Ba2SrTi3O9 (space group P4mm), -1.6% biaxial strain in the (001) plane
functional: rigid-ion Morse (force field)
remark: doubtful
E(ε) − E(0): 4.745 meV/atom
avg. in-plane stress (+ = tension): -3.864 GPa

GeSi2 (space group P3m1, No. 156), (11-20) in-plane biaxial strain of -2.4%
functional: DFT-LDA
E(ε) − E(0): 15.31 meV/atom
avg. in-plane stress (+ = tension): -5.117 GPa